Computed values

Compound & System & Method & Remark & Result \\
\hline
otherwise clean Si(001)-2×1 with its in-plane lattice constant strained by −3.0% & reaction SiH2* → SiH* + H* (decomposition of an adsorbed fragment; the group's H moves to a surface Si atom that is two bonds from its site) bridging the two atoms of one dimer (Si and Si), 2.22 nm² surface cell & r2SCAN+rVV10 & the path was followed in a higher electronic state & bond distance of the new H-Si bond in the product state 1.49 angstrom \\
amorphous SiO$_2$ with 4.1 OH/nm² & reaction C11H19O2* + H2 → Hthd + H* at a full inhibitor layer of 2,2,6,6-tetramethyl-3,5-heptanedione (enol) (bound by Hthd + OH* → C11H19O2* + H2O; 1.4 per nm²), 1.45 nm² supercell & r2SCAN+rVV10 & one patch of a glass that a learned potential made; the reference surface relaxed to a lower form; the slab has a lower form & product-state length of the newly formed H–Si bond 1.46 angstrom \\
otherwise clean Si(001) 2×1 surface with one Ge atom in the nearest equivalent outermost-layer site not bonded to the site & reaction SiH2* → SiH* + H* (decomposition of an adsorbed fragment; the group's H moves to a surface Si atom that is bonded to its site) bridging neighbouring atoms of two dimers in one row (Si and Si), 2.36 nm² surface cell & r2SCAN+rVV10 & the reference surface relaxed to a lower form & bond distance of the new H-Si bond in the product state 1.49 angstrom \\